DFT results

At the r2SCAN level, interstitial H in CoSi2 (space group Fm-3m) (most stable site, H next to 1 Co) shows a H vibrational energy ħω (lowest of three modes, frozen host lattice) of 76 meV, a H LVM energy (middle of 3 modes, fixed host) of 76 meV and a highest of the three localised-mode energies of hydrogen (frozen host) of 262 meV. According to r2SCAN, an O atom (bonded to 3 Ga; 2.85 Å from the defect) at interstitial H (charge -1; as a hydroxyl; nearest metals Ga at 2.2 Å, Ga at 2.4 Å, In at 2.7 Å, In at 3.0 Å and Ga at 3.2 Å) in In-Ga-O in the amorphous phase (In:Ga at. ratio 1:5) (remark: not checked against measurements; a learned potential made the glass; metals trap two of the electrons, and in HSE06 such forms are almost never as stable as charge +1; includes a lasting rearrangement of the glass; without the cell's charged background, about 0.2 eV higher per unit of positive charge; with the core hole its sign may differ) has an initial-state O 1s binding energy relative to the average for oxygen in the defect-free film of 0.06 eV and an initial-state O 1s core-level shift (CLS) from the same atom's binding energy in the pristine structure of 0.10 eV. According to r²SCAN+rVV10, the ligand transfer F* + SiF3Cl → Cl* + SiF4, which hands Cl to a top Ga atom (originally bonded to 3 F and 2 O) on fluorinated β-Ga2O3(010), with 11.6 F per nm² (1.37 nm² cell) (remark: the ligand ends on another atom; the surface is metastable, as it has a lower form) has a r(Cl-Ga) in the product, atoms meant to bond of 3.59 Å. At the r²SCAN on rescaled PBEsol geometries level, a freestanding 1.52-nm-diameter nanowire oriented along the [2-1-10] direction of Co (space group No. 194) (43 atoms per repeat) (remark: this method missed its lab check on elements' work functions) shows a work function of 4.65 eV. According to LAK ΔSCF on r²SCAN geometries, an In atom (with a share of the trapped electrons; neighbours O at 2.11, 2.21, 2.23 and 2.24 Å; nearest metal In at 2.81 Å; 2.28 Å from the defect) at an O vacancy holding one H (charge -1; as H on metal; the missing O was bonded to 4 In; nearest metals In at 2.0 Å, In at 2.3 Å, In at 2.3 Å, In at 2.3 Å and In at 3.6 Å) in In-Ga-O in the amorphous phase (In:Ga at. ratio 3:1) (remark: not checked against measurements; a learned potential made the glass; it may ionize in a larger cell; metals trap two of the electrons, and in HSE06 such forms are almost never as stable as charge +1; without the cell's charged background, about 0.2 eV higher per unit of positive charge) has an In 3d core-level shift (CLS) from the mean In binding energy in the pristine film of -0.63 eV. At the ωB97X-D3(BJ) level, the transition state for the gas-phase ligand-exchange reaction SiBr4 + BCl3 → SiBr3Cl + BBrCl2 (singlet path) shows a d(B–Br) of the forming bond of 2.09 Å and a MBO(B···Br) for the bond being formed of 0.85. According to r²SCAN+rVV10//rev-vdW-DF2, the reaction Ni(dmap)* → Ni* + dmap* on Al/Ni-terminated NiAl(110) precovered with 5.3 Al(CH3) per nm² (0.94 nm² cell, dmap: 1-dimethylamino-2-propoxide) (remark: the same calculation in rev-vdW-DF2 missed its lab check on clean surfaces' barriers; the saddle has no imaginary mode on a rigid slab; a lower path may have been missed; DFT didn't follow the whole path) has an activation barrier relative to the adsorbed reactant of 0.57 eV. According to LAK on r²SCAN geometries, 4H-SiC (space group P6₃mc) with 1.56% of the C atoms replaced by Cd (7.6×10²⁰ cm⁻³) (periodic array of neutral dopants, site beside 4 Si (hexagonal), at the undoped r2SCAN lattice, site symmetry 3m, no spin-orbit coupling) (remark: not checked against measurements) has a computed mean energy of the lowest minority-spin Cd p level in the gap (above the valence band edge) of 1.91 eV, a computed bottom of the lowest minority-spin Cd p level in the gap (above the valence band edge) of 1.85 eV, a computed top of the lowest minority-spin Cd p level in the gap (above the valence band edge) of 1.96 eV, a filling of the lowest minority-spin Cd p level in the gap of 100 % and a share on Cd of the lowest minority-spin Cd p level in the gap of 28 %. At the r2SCAN level, a Zn atom (bonded to 3 O and 1 H; to 4 O without the defect; 1.94 Å from the defect) at an O vacancy holding one H (charge +1; as H on metal; the missing O was bonded to 1 Ga and 2 Zn; nearest metals Ga at 1.8 Å, Zn at 1.9 Å, Zn at 2.4 Å, Zn at 3.3 Å and Zn at 3.4 Å) in Ga-Zn-O in the amorphous phase (Ga:Zn at. ratio 1:2) (remark: such values missed their lab check; a learned potential made the glass) shows a ⁶⁷Zn quadrupole coupling constant (C_Q) of -26.6 MHz and an electric field gradient asymmetry parameter of 0.72. At the r²SCAN on HSE06 geometries level, a N–vacancy defect pair (NO–VMg) in MgO (charge 0, spin 1/2, about Cs symmetry, nucleus: Mg with 5 O at 2.03 to 2.16 Å and 1 N at 2.21 Å, 2.21 Å from the atom with the most spin, mean of 2 alike) (remark: this charge is never the stable one) shows a ²⁵Mg nuclear quadrupole coupling constant of 3.05 MHz and a spin-up minus spin-down electron count in the atom's Voronoi cell of -0.003 electrons. According to r²SCAN+rVV10, the reaction O-Si(SiCl3)Cl(OH)* + H2O → O-Si(SiCl3)(OH)2* + HCl (co-reactant's ligand exchange; following O-H* + Si2Cl6 → O-Si(SiCl3)Cl2* + HCl and then O-Si(SiCl3)Cl2* + H2O → O-Si(SiCl3)Cl(OH)* + HCl; the grafted Si is bonded to one O of the surface; SiCl3 = trichlorosilyl) on low-cristobalite SiO2(101) carrying 4.9 single (Q³) SiOH groups per 100 Å² (1.63 nm² cell) has a TS bond length of the new Si-O bond of 1.73 Å, a TS bond length of the new H-O bond of 1.37 Å, a TS bond length of the new H-Cl bond of 1.84 Å, an interatomic O-H distance at the TS for the shorter of two bonds that break of 1.04 Å, a transition-state O-H bond length, longer of the two bonds broken of 1.08 Å and a saddle-point distance R(Si···Cl) of the bond broken in the reaction of 2.89 Å. At the r²SCAN+rVV10 level, EtOH adsorbed on GaN(10-10), with one OH on each top Ga and one H on each top N (coverage 1.01 per nm², intact) shows a net charge of the adsorbed species by Bader partitioning of -0.01 e and an E_vac(after adsorption) − E_vac(before adsorption) of -0.23 eV. At the ωB97M-V//r²SCAN+rVV10 level, the etch reaction ZrF4(s) + PEt3(g) → ZrF4(PEt3)(g) of solid ZrF4 (space group C2/c) (remark: only r2SCAN+rVV10 has a lab check's verdict) shows an overall reaction energy per atom removed of 1.68 eV. At the PBEsol ΔSCF on r²SCAN geometries level, P on Si's site next to Si on Hf's site in HfSiO4 (space group I41/amd) (charge +1, atom: P with 4 O at 1.51 to 1.56 Å, part of the defect) (remark: such values missed their lab check, which had only other elements) shows a ΔE_B(P 2p) relative to P_Si (q = +1) of -0.57 eV. At the HSE06 ΔSCF on r²SCAN+rVV10 geometries level, a C atom (bonded to 3 H and N; one of 8 alike) of intact adsorbed Hf(NMe2)4 on amorphous Si2N2O slab with 1.7 NH2/nm², 3.4 OH/nm² and 3.4 NH/nm² on its surface (coverage 0.85 per nm²) (remark: not checked against measurements; one small patch, and a learned potential made the glass; the surface is metastable, as it has a lower form) shows a core-level shift of C 1s, referenced to C bonded to 3 H and N in isolated Hf(NMe2)4, mean of 8 such atoms of -0.40 eV. At the rev-vdW-DF2 level, an interstitial O atom beneath the tetragonal MoSi2(112) surface with Si termination (the most weakly bound atom of an adsorbed layer of 9.7 O atoms/nm² (8 per cell), with the others left on the surface, most stable site 2.15 to 4.3 Å deep) (remark: the layer reconstructs the surface, and other reconstructions may be lower) shows a lowest of three vibrational eigenfrequencies with only the O atom free to move of 362 cm^-1, a median of the three oxygen vibration frequencies in the rigid-lattice approximation of 459 cm^-1 and an O vib. freq. (fixed host, max. of 3 modes) of 683 cm^-1. According to optB88-vdW on rev-vdW-DF2 geometries, an ordered monolayer of the thiol C10H5F17S (R-SH → RS* + ½ H2, R = 1H,1H,2H,2H-perfluorodecyl) on adsorbate-free Al(111) surface (2.42 molecules per nm², 1 per cell) (remark: this kind of calculation missed its lab check; such changes were mostly too negative; noisy by about 0.05 eV; a thicker slab binds a little more weakly) has a change in work function after coating (Δφ) of 0.16 eV. According to r²SCAN molecular dynamics, the recoil ejection of H from the surface of dimerized Si0.5Ge0.5(100) (2×1) with one H adsorbed on every dimer atom (kick 50° from the outward normal at a random open azimuth to the H atom, which has 1 H-Ge bond to the surface and is outermost, 1.22 nm² cell at 0 K, one trajectory after a recoil of 4.046 eV) has a maximum restoring force on the H atom of 2.36 eV/Å, a H rise at F_max of 0.39 Å, an angle between the flight direction and the surface normal as the H comes clear of 79 °, an in-plane E_k of the H recoil as it escapes the surface of 0.82 eV, a slab kinetic energy as the H atom clears the surface of 0.02 eV and a maximum atomic displacement in the slab as the H atom clears the surface of 0.10 Å. At the r2SCAN level, an O vacancy near the GeO2-on-Ge(001) interface after F addition to the defect (0.4 Å into the amorphous GeO2 from interface 1) (remark: one site in one model; one charge is only metastable; the same calculation in HSE06 missed its lab check) shows an E_t − E_v (0/-1), Ge of 0.28 eV. According to RPBE//r²SCAN+rVV10, the reaction N-H* + Ni(iPr-amd)2 → N-Ni(iPr-amd)* + HiPr-amd (first ligand exchange; iPr-amd = N,N'-diisopropylacetamidinato) on β-Si3N4(0001) substrate with reactive-site densities of 6.0 NH2/nm² and 6.0 NH/nm² (1.50 nm² cell) (remark: r2SCAN+rVV10 missed its lab check on barriers; a higher saddle may lie on the way; a spin crossing wasn't calculated; its electronic state is in doubt; the path ends above the lowest product, and the step's own rise may be far lower) has a max(E_j − E_i) over all states i and later states j of the reaction path, including the desorbed state of 2.67 eV. According to HSE06, an O atom (bonded to 2 Si at 1.62 to 1.63 Å with an angle of 143°; 5.2 Å from the defect's centre; 4.5 Å into the amorphous SiO2 from the other interface) at an O vacancy (charge 0; 4.6 Å into the amorphous SiO2 from the interface) in a stack of interface model of orthorhombic Hf0.5Zr0.5O2(100) on a-SiO2 (remark: one small model of the interface; the alloy is an ordered stand-in) has an IAO atomic charge of oxygen in the electronic ground state of -0.92 e. According to r2SCAN, Si diffusion along the Σ9 (221)[1-10] symmetric tilt grain boundary in fcc Ir (remark: this method missed its lab check) has an energy change on segregation from the lowest-energy site in bulk Ir (negative if energetically favourable) of -0.70 eV. At the RPBE level, a single tin atom on the (100) face of platinum (remark: the same calculation in r2SCAN+rVV10 missed its lab check on barriers) shows a lowest-barrier direction's hop activation energy of 0.721 eV and an activation energy for adatom exchange with a surface atom of 0.616 eV. At the LAK on r²SCAN geometries level, an O atom (bonded to 4 Zn; 3.64 Å from the defect) at interstitial H (charge +1; as a hydroxyl; nearest metals Zn at 2.3 Å, Zn at 2.5 Å, Zn at 2.5 Å, Zn at 2.6 Å and Zn at 2.7 Å) in Ga-Zn-O in the amorphous phase (Ga:Zn at. ratio 1:5) (remark: such values missed their lab check; a learned potential made the glass) shows a ¹⁷O C_Q of -1.42 MHz.